Pca2₁ Hf₀.₅Zr₀.₅O₂ with 3.12% Sr on cation sites, compensated by vacancies on 1.56% of O sites, (111)-oriented film at -1% biaxial strain, single Zr₁₆Hf₁₅SrO₆₃ special quasirandom structure, lowest unconstrained polarization-switching path found for 32 formula units by r²SCAN+rVV10 (remark: not checked against measurements) => polarization reversal barrier 40.2 meV per formula unit
Pca2₁ ZrO₂ with 6.25% Sn on the cation sites, (001)-oriented film at +2% biaxial strain, single Zr₃₀Sn₂O₆₄ special quasirandom structure, lowest unconstrained polarization-switching path found for 32 formula units by HSE06 on r²SCAN+rVV10 geometries (remark: not checked against measurements; the path passes a structure below both polar states; its saddle is one of uniform reversal) => polarization reversal barrier 2.2 meV per formula unit
wurtzite Al0.67Sc0.33N with Y on 16.7% of the cation sites, (0001) film at +3% biaxial strain, one quasi-random Al24Sc16Y8N48 cell, lowest unconstrained path found for polarization reversal in 48 formula units by HSE06 on r²SCAN+rVV10 geometries (remark: not checked against measurements) => polarization reversal barrier 21.9 meV per formula unit
wurtzite GaN with Mg on 6.25% of the cation sites and Mo on 2.08% of the cation sites, stress-free, one quasi-random Ga44Mg3MoN48 cell, uniform polarization reversal through the layered hexagonal structure by PBEsol (remark: not checked against measurements) => polarization reversal barrier 391.2 meV per formula unit, total energy change on polarization reversal with the dopant configuration frozen -3.2 meV per formula unit, spontaneous polarization P_s (half the switched charge along c) 132.1 μC/cm2
polar orthorhombic ZrO₂ (No. 29) with 3.12% of the anions replaced by N and 1.56% of the O sites vacant to balance charge, (111) film, biaxial strain of 0%, Zr₃₂O₆₁N₂ cell, uniform switching in which the structure passes through the tetragonal phase by HSE06 on r²SCAN+rVV10 geometries (remark: not checked against measurements) => polarization reversal barrier 32.2 meV per formula unit
polar orthorhombic (Pca21) Hf0.5Zr0.5O2 with Y on 6.25% of the cation sites and Ta on 6.25% of the cation sites, (001) film at 0% biaxial strain, one quasi-random Hf14Zr14Y2Ta2O64 cell, uniform polarization reversal with the polar and spacer layers swapping roles by LDA (remark: not checked against measurements) => polarization reversal barrier 49.6 meV per formula unit, total energy change on polarization reversal with the dopant configuration frozen -2.3 meV per formula unit, spontaneous polarization P_s (half the switched charge along c) 55.9 μC/cm2
wurtzite GaN with Be on 25% of the cation sites and Zr on 25% of the cation sites, stress-free, one quasi-random Ga24Be12Zr12N48 cell, lowest unconstrained path found for polarization reversal in 48 formula units by PBEsol (remark: not checked against measurements) => polarization reversal barrier 61.7 meV per formula unit
polar orthorhombic (Pca21) ZrO2 with Ce on 12.5% of the cation sites, (001) film at +2% biaxial strain, one quasi-random Zr28Ce4O64 cell, uniform polarization reversal with the polar and spacer layers swapping roles by PBEsol (remark: not checked against measurements) => polarization reversal barrier 14.4 meV per formula unit, total energy change on polarization reversal with the dopant configuration frozen 3.5 meV per formula unit, spontaneous polarization P_s (half the switched charge along c) 40.9 μC/cm2
Pca2₁ HfO₂ with 12.5% Ti on the cation sites, uniform switching through the tetragonal structure, (111) film, ε_biax = -2%, one quasirandom Hf₂₈Ti₄O₆₄ cell by r2SCAN (remark: not checked against measurements; the tetragonal structure is distorted) => polarization reversal barrier 43.7 meV per formula unit, total energy change on polarization reversal with the dopant configuration frozen -2.6 meV per formula unit, spontaneous polarization P_s (half the switched charge along c) 56.8 μC/cm2
polar Pca2₁ phase of HfO₂ with 3.12 cat.% Ca and 3.12 cat.% Mo, fully relaxed, one Hf₃₀CaMoO₆₄ SQS, uniform switching through the tetragonal P4_2/nmc structure by PBEsol (remark: not checked against measurements) => polarization reversal barrier 57.9 meV per formula unit, total energy change on polarization reversal with the dopant configuration frozen -3.5 meV per formula unit, spontaneous polarization P_s (half the switched charge along c) 53.7 μC/cm2
Pca2₁ HfO₂ with 6.25% Sc on cation sites, compensated by vacancies on 1.56% of O sites, (111) epitaxial film, biaxial strain of +1%, alloy modelled by one Hf₃₀Sc₂O₆₃ SQS, spatially uniform switching where the spacer layers turn polar and the polar layers turn into spacers by HSE06 on r²SCAN+rVV10 geometries (remark: not checked against measurements; may be too low, as this method's own top may lie elsewhere; another path to the same state is lower) => polarization reversal barrier 62.4 meV per formula unit
polar orthorhombic (Pca21) Hf0.5Zr0.5O2 with Ba on 3.12% of the cation sites and Ta on 6.25% of the cation sites, stress-free, one quasi-random Zr15Hf14Ta2BaO64 cell, uniform polarization reversal through the tetragonal structure by PBEsol (remark: not checked against measurements) => polarization reversal barrier 50.5 meV per formula unit, total energy change on polarization reversal with the dopant configuration frozen -7.2 meV per formula unit, spontaneous polarization P_s (half the switched charge along c) 54.4 μC/cm2